{"compound": "AgCuHgI4", "space_group": "P222", "method": "PBE+D3", "remark": "without LO-TO splitting", "highest zone-center phonon [cm⁻¹]": 129}
{"compound": "ordered W0.5Mo0.5Co3", "space_group": "P-6m2, hexagonal", "system": "+2% axial strain in the [0001] direction", "method": "PET-OMat-S (machine-learned potential)", "energy relative to the unstrained cell [meV/atom]": 5.492, "uniaxial stress, positive in tension [GPa]": 7.558}